First-principles data

formula, system, method, remark, transition level above valence band of monoclinic HfO2 (+2/+1) [eV]
Si on Hf's site near the interface of monoclinic HfO2(001) on amorphous SiO2, "depth 3.9 Å into m-HfO2 measured from interface 1, 7 O neighbours", TASK, one site in one model; a metastable level in HSE06; includes a wider rearrangement of the stack; involves a charge at which the stack's own anions bond to each other; the same calculation in HSE06 missed its lab check, 0.90